DFT results

methyl-functionalized amorphous SiO$_{2}$ (model of SiOCH) with 2.8 Si-CH$_{3}$/nm² and 1.4 OH/nm², reaction [CO2]H* + RuO4 → [CO2]ORuO2(OH)* at a full inhibitor layer of HCOOH (bound by HCOOH + OH* → CHO2* + H2O; 1.4 per nm²), less one molecule per cell,, supercell area 1.45 nm², p$_{gas}$ = 10 Pa | transition-state theory on rev-vdW-DF2//r2SCAN+rVV10 (remark: not checked against measurements; one patch of a glass that a learned potential made; the slab may have a lower form; with estimated vibrations) | log₁₀ of the net reaction rate per surface site (s⁻¹) at 150 °C, side reactions ignored: -3.2 | log₁₀ of the net reaction rate per surface site (s⁻¹) at 250 °C, side reactions ignored: -2.5 | log₁₀ of the net reaction rate per surface site (s⁻¹) at 350 °C, side reactions ignored: -2.1
scandium trialuminide (space group Pm$\bar{3}$m, No. 221), Cu$_{\mathrm{Al}}$ | GGA-PBEsol (remark: not checked against measurements) | relative formation energy of Cu (most stable site = 0) under extreme Al-rich conditions, at which a native defect forms at no energy cost: 0.05 eV | relative formation energy of Cu (most stable site = 0) under extreme Sc-rich conditions, at which a native defect forms at no energy cost: 0.00 eV | formation energy relative to the most stable Cu site, at the midpoint of the chemical potential range: 0.00 eV
hydrogenated amorphous carbon (a-C:H) with 36% H (modelled as C96H54), one NH3 molecule | transition-state theory on r2SCAN on r2SCAN+rVV10 geometries (remark: not checked against measurements; the glass is a bond-switching model; for the intact gas, which may also react with the glass; uncertain by an order of magnitude or more; a real film may be far more permeable) | lg P at 200 °C (permeability P in mol/(m·s·Pa), dilute permeant, median over 5 cells): -35.8 | lg P at 400 °C (permeability P in mol/(m·s·Pa), dilute permeant, median over 5 cells): -29.7
amorphous In-Ga-Zn oxide (In:Ga:Zn = 5:1:6), O atom (bonded to 1 In and 3 Zn at 1.96 to 2.34 Å), defect-free, quenched sample 3 | LAK on r2SCAN geometries (remark: such values missed their lab check; a learned potential made the glass) | ¹⁷O quadrupole coupling constant (C_Q): -1.92 MHz
Si(100)-(2×1), with one H on each dimer atom, bis(2,4-dimethylpentadienyl)ruthenium adsorbed, 1.18 nm² cell | ωB97M-V//r2SCAN+rVV10 (remark: not checked against measurements; crowded by its periodic images) | molecular adsorption energy (negative if bound): -0.72 eV
8-cation-layer rutile (P42/mnm) TiO$_{2}$(100) slab in vacuum, bare surfaces | r2SCAN+rVV10 (remark: not checked against measurements; the k-mesh can miss a band edge) | electron affinity (EA) based on the bulk conduction band edge, averaged over the top and bottom surfaces: 5.50 eV
2H-stacked WS$_{2}$ (P63/mmc) in which bromine substitutes for 2.08% of the sulfur atoms (impurity density 7.7×10²⁰ cm⁻³), bulk layered crystal, periodic array of neutral dopants, at the undoped r2SCAN+rVV10 lattice, site symmetry 3m | r2SCAN+rVV10 (remark: not checked against measurements) | mean radius R$_{1}$ of the first coordination shell of Br: 2.627 Å | Br displacement from the substitutional site: 0.26 Å | average distance from the original host atom to its nearest neighbors before substitution: 2.409 Å
bare TiN(100) slab, bis(ethylcyclopentadienyl)ruthenium adsorbed on a full inhibitor layer of hexanethiol (bound by HexSH → C6H13S* + ½ H2; 5.6 per nm²), in-plane cell area 1.78 nm² | r2SCAN+rVV10 (remark: its electronic state is in doubt) | shortest intermolecular H···H contact (molecule to inhibitor): 2.20 Å | vertical distance of the precursor's Ru above the undisturbed layer's highest heavy atom: 4.6 Å | Bader net charge of the adsorbate: 0.00 e